Calculations on a complex of indium replacing hafnium and nitrogen replacing oxygen (In_Hf–N_O) in monoclinic hafnium oxide in P21/c with PBE0 yield a pair binding energy (> 0 is attractive) for In_Hf^{×} + N_O^{••••} -> (In_Hf-N_O)^{••••} of 1.79 eV, a pair binding energy (> 0 is attractive) for In_Hf′ + N_O^{••••} -> (In_Hf-N_O)^{•••} of 1.63 eV, a pair binding energy (> 0 is attractive) for In_Hf′ + N_O^{••} -> (In_Hf-N_O)^{•} of 0.95 eV and a pair binding energy (> 0 is attractive) for In_Hf′ + N_O′ -> (In_Hf-N_O)′′ of -0.21 eV.